Simulation summary

crystal, space group, case, functional, volume [Å3/atom]
CaAl₂Sb₂, "R3̄m, rhombohedral", -, PBEsol, 28
Mg2Mn2S3Se, Cm, +2% uniaxial strain along [001], SevenNet-0+D3(BJ) (machine-learned potential), 23